Simulation summary

Cd1 Te1 (space group F-43m, cubic), tensile axis ∥ [100], all other σ_ij = 0 | GGA-PBEsol (remark: not checked against measurements; in r2SCAN an instability sets in before the peak) | ε_eng at peak tensile stress: 37.5 %